Calculated properties

A C atom (in C3H11HfO6Ti; bonded to 3 H and O; one of 3 alike) of the adsorbed product of the step Hf-O-H* + Ti(OMe)4 → Hf-O-Ti(OMe)3* + MeOH (earlier: HfCl4 binds at O-H and loses Cl as HCl, then H2O replaces the grafted group's Cl with OH, releasing HCl (three times)) on α-cristobalite SiO₂(101) with 4.9 Q³ silanols/nm² (adsorbed at an areal density of 0.61/nm²) was studied in r2SCAN on r2SCAN+rVV10 geometries (remark: the product may have lower forms), where its Bader effective charge of carbon in the ground state equals 0.55 e, its Bader charge on C in the core-hole state, including the charge of the hole equals -0.55 e, its adsorbate Bader electron gain in the core-hole state (overstates charge transfer) equals 0.07 and its difference between the highest and lowest initial-state C 1s shifts of like atoms equals 0.45 eV. A C atom (bonded to 3 H and Si; C-Si 1.86 Å; one of 2 alike) of intact adsorbed SiMe3(NEt2) on O(2×2)/Ru(0001) surface with hcp-site O at 1/4 ML coverage (adsorbed at an areal density of 0.99/nm²) was studied in r2SCAN on r2SCAN+rVV10 geometries, where its Bader effective charge of carbon in the ground state equals -0.72 e and its difference between the highest and lowest initial-state C 1s shifts of like atoms equals 0.05 eV. Within r2SCAN on r2SCAN+rVV10 geometries, a C atom (bonded to H and 2 C, and to Mo of the surface; C-C 1.44 to 1.47 Å, C-surface Mo 2.46 Å) of intact adsorbed thiophene on bare Mo(110) (coverage 0.89 per nm²) (remark: at best metastable, as a reacted form is lower) is found to have a Bader effective charge of carbon in the ground state of -0.29 e, a Bader charge on C in the core-hole state, including the charge of the hole of -1.21 e and an adsorbate Bader electron gain in the core-hole state (overstates charge transfer) of 0.83. Within r2SCAN on r2SCAN+rVV10 geometries, a C atom (in C4H12NSi; bonded to 3 H and N; one of 2 alike) of the adsorbed product of the step O-H* + SiMe2(NMe2)2 → O-SiMe2(NMe2)* + HNMe2 on hydroxylated (-111) face of monoclinic-phase HfO₂ bearing 2.3 terminal and 2.3 bridging OH groups per square nanometer (adsorbed at an areal density of 0.76/nm²) (remark: the product may have lower forms) is found to have a Bader effective charge of carbon in the ground state of 0.28 e, a Bader charge on C in the core-hole state, including the charge of the hole of -0.81 e, an adsorbate Bader electron gain in the core-hole state (overstates charge transfer) of 0.13 and a difference between the highest and lowest initial-state C 1s shifts of like atoms of 0.15 eV.